Simulation summary

[DFT-r2SCAN] wurtzite Al₀.₇₅Sc₀.₂₅N containing 8.33 at.% boron relative to total cations, single-domain (0001) epitaxial film, -2% biaxial strain, alloy modeled by one Al₃₂Sc₁₂B₄N₄₈ SQS (remark: the same calculation in r2SCAN+rVV10 missed its lab check): piezoelectric constant d33,f of a clamped film (along its normal) = 5.50 pm/V
[DFT (LDA)] polar orthorhombic (Pca21) Hf0.5Zr0.5O2 with Al on 6.25% of the cation sites and compensating vacancies on 1.56% of the O sites, (111) film at +1% biaxial strain, one quasi-random Hf15Zr15Al2O63 cell, single domain, axis 1 the long one and 3 along the polarization as counted from fluorite (remark: not checked against measurements): piezoelectric constant d33,f of a clamped film (along its normal) = -0.82 pm/V
[r²SCAN+rVV10] silicon-doped wurtzite AlN (6.25% of the cation sites) with 2.08% compensating cation vacancies, single-domain (0001) epitaxial film, +3% biaxial strain, alloy modeled by one Al₄₄Si₃N₄₈ SQS (remark: this method missed its lab check): piezoelectric constant d33,f of a clamped film (along its normal) = 7.52 pm/V
[DFT-PBEsol] wurtzite AlN with Ca on 8.33% of the cation sites and Si on 8.33% of the cation sites, (0001) film at 0% biaxial strain, one quasi-random Al40Ca4Si4N48 cell, single domain (remark: the same calculation in r2SCAN+rVV10 missed its lab check): piezoelectric constant d33,f of a clamped film (along its normal) = 5.18 pm/V
[DFT-PBEsol] In-substituted polar orthorhombic HfO₂ with In on 6.25% of cation sites and 1.56% of the O sites vacant to compensate it, biaxially strained (-2%) (001) film, one Hf₃₀In₂O₆₃ special quasi-random supercell, monodomain state, direction 1 the long axis and direction 3 the polar axis, with P measured from fluorite (remark: not checked against measurements): piezoelectric constant d33,f of a clamped film (along its normal) = -1.45 pm/V
[r²SCAN+rVV10] magnesium- and silicon-codoped wurtzite GaN, with 16.7% and 16.7% of cation sites occupied, respectively, single-domain (0001) epitaxial film, +2% biaxial strain, alloy modeled by one Ga₃₂Mg₈Si₈N₄₈ SQS (remark: this method missed its lab check): piezoelectric constant d33,f of a clamped film (along its normal) = 3.84 pm/V
[r²SCAN+rVV10] wurtzite AlN containing 16.7 at.% lanthanum relative to total cations, single-domain (0001) epitaxial film, +1% biaxial strain, alloy modeled by one Al₄₀La₈N₄₈ SQS (remark: this method missed its lab check): piezoelectric constant d33,f of a clamped film (along its normal) = 4.51 pm/V
[DFT-r2SCAN] Ce-alloyed polar Pca2₁ ZrO₂ with Ce on 6.25% of cation sites, biaxially strained (-2%) (001) film, one Zr₃₀Ce₂O₆₄ special quasi-random supercell, monodomain state, direction 1 the long axis and direction 3 the polar axis, with P measured from fluorite (remark: not checked against measurements): piezoelectric constant d33,f of a clamped film (along its normal) = -2.15 pm/V
[DFT-r2SCAN] wurtzite ZnO containing 33.3 at.% magnesium relative to total cations, single-domain (0001) epitaxial film, +1% biaxial strain, alloy modeled by one Zn₃₂Mg₁₆O₄₈ SQS (remark: the same calculation in r2SCAN+rVV10 missed its lab check): piezoelectric constant d33,f of a clamped film (along its normal) = 9.04 pm/V
[DFT-PBEsol] wurtzite AlN containing 8.33 at.% lutetium relative to total cations, single-domain (0001) epitaxial film, -1% biaxial strain, alloy modeled by one Al₄₄Lu₄N₄₈ SQS (remark: the same calculation in r2SCAN+rVV10 missed its lab check): piezoelectric constant d33,f of a clamped film (along its normal) = 4.72 pm/V
[DFT-r2SCAN] calcium- and titanium-codoped wurtzite GaN, with 16.7% and 16.7% of cation sites occupied, respectively, single-domain (0001) epitaxial film, 0% biaxial strain, alloy modeled by one Ga₃₂Ca₈Ti₈N₄₈ SQS (remark: the same calculation in r2SCAN+rVV10 missed its lab check): piezoelectric constant d33,f of a clamped film (along its normal) = 4.37 pm/V
[DFT-HSE06] polar orthorhombic ZrO₂ whose cation sites are 12.5% Al and 6.25% Ge, with 3.12% of the O sites vacant to compensate, cell and ions relaxed to zero stress, single Zr₂₆Al₄Ge₂O₆₂ SQS cell, single-domain state, 1 along the long axis, 3 along P measured from the fluorite phase (remark: not checked against measurements; the polar phase is strongly distorted): piezoelectric constant d33,f of a clamped film (along c) = -7.44 pm/V
[DFT-PBEsol] zinc- and zirconium-codoped wurtzite GaN, with 8.33% and 8.33% of cation sites occupied, respectively, single-domain (0001) epitaxial film, 0% biaxial strain, alloy modeled by one Ga₄₀Zn₄Zr₄N₄₈ SQS (remark: the same calculation in r2SCAN+rVV10 missed its lab check): piezoelectric constant d33,f of a clamped film (along its normal) = 3.76 pm/V
[DFT (LDA)] polar orthorhombic (Pca21) Hf0.5Zr0.5O2 with Mg on 3.12% of the cation sites and compensating vacancies on 1.56% of the O sites, (001) film at +1% biaxial strain, one quasi-random Zr16Hf15MgO63 cell, single domain, axis 1 the long one and 3 along the polarization as counted from fluorite (remark: not checked against measurements): piezoelectric constant d33,f of a clamped film (along its normal) = -4.71 pm/V
[r²SCAN+rVV10] Al-substituted polar orthorhombic ZrO₂ with Al on 6.25% of cation sites and 1.56% of the O sites vacant to compensate it, biaxially strained (+1%) (001) film, one Zr₃₀Al₂O₆₃ special quasi-random supercell, monodomain state, direction 1 the long axis and direction 3 the polar axis, with P measured from fluorite (remark: not checked against measurements): piezoelectric constant d33,f of a clamped film (along its normal) = -3.84 pm/V
[DFT (LDA)] Y-substituted polar orthorhombic HfO₂ with Y on 6.25% of cation sites and 1.56% of the O sites vacant to compensate it, biaxially strained (+2%) (111) film, one Hf₃₀Y₂O₆₃ special quasi-random supercell, monodomain state, direction 1 the long axis and direction 3 the polar axis, with P measured from fluorite (remark: not checked against measurements): piezoelectric constant d33,f of a clamped film (along its normal) = 0.71 pm/V
[DFT (LDA)] Ba-substituted polar orthorhombic Hf₀.₅Zr₀.₅O₂ with Ba on 3.12% of cation sites and 1.56% of the O sites vacant to compensate it, biaxially strained (-2%) (001) film, one Zr₁₆Hf₁₅BaO₆₃ special quasi-random supercell, monodomain state, direction 1 the long axis and direction 3 the polar axis, with P measured from fluorite (remark: not checked against measurements; functionals disagree widely): piezoelectric constant d33,f of a clamped film (along its normal) = -3.14 pm/V
[r²SCAN+rVV10] wurtzite GaN containing 16.7 at.% indium relative to total cations, single-domain (0001) epitaxial film, +1% biaxial strain, alloy modeled by one Ga₄₀In₈N₄₈ SQS (remark: this method missed its lab check): piezoelectric constant d33,f of a clamped film (along its normal) = 2.98 pm/V
[r²SCAN+rVV10] Y-substituted polar orthorhombic ZrO₂ with Y on 6.25% of cation sites and 1.56% of the O sites vacant to compensate it, biaxially strained (+2%) (111) film, one Zr₃₀Y₂O₆₃ special quasi-random supercell, monodomain state, direction 1 the long axis and direction 3 the polar axis, with P measured from fluorite (remark: not checked against measurements): piezoelectric constant d33,f of a clamped film (along its normal) = 0.95 pm/V
[DFT (LDA)] Mg-substituted polar orthorhombic HfO₂ with Mg on 3.12% of cation sites and 1.56% of the O sites vacant to compensate it, biaxially strained (+1%) (001) film, one Hf₃₁MgO₆₃ special quasi-random supercell, monodomain state, direction 1 the long axis and direction 3 the polar axis, with P measured from fluorite (remark: not checked against measurements): piezoelectric constant d33,f of a clamped film (along its normal) = -4.23 pm/V
[DFT (LDA)] ZnO in the wurtzite structure, biaxially strained (0%) (0001) film, monodomain state (remark: not checked against measurements; may be wrong, to judge by measurements): piezoelectric constant d33,f of a clamped film (along its normal) = 5.52 pm/V
[DFT-HSE06] polar orthorhombic (Pca21) ZrO2 with Sb on 12.5% of the cation sites and compensating vacancies on 3.12% of the O sites, stress-free, one quasi-random Zr28Sb4O62 cell, single domain, axis 1 the long one and 3 along the polarization as counted from fluorite (remark: not checked against measurements; functionals disagree widely): piezoelectric constant d33,f of a clamped film (along c) = -13.26 pm/V
[DFT (LDA)] Si-alloyed polar Pca2₁ HfO₂ with Si on 6.25% of cation sites, biaxially strained (+1%) (001) film, one Hf₃₀Si₂O₆₄ special quasi-random supercell, monodomain state, direction 1 the long axis and direction 3 the polar axis, with P measured from fluorite (remark: not checked against measurements): piezoelectric constant d33,f of a clamped film (along its normal) = -4.30 pm/V
[DFT (LDA)] wurtzite AlN with Sc on 25% of the cation sites, (0001) film at -2% biaxial strain, one quasi-random Al36Sc12N48 cell, single domain (remark: not checked against measurements): piezoelectric constant d33,f of a clamped film (along its normal) = 6.37 pm/V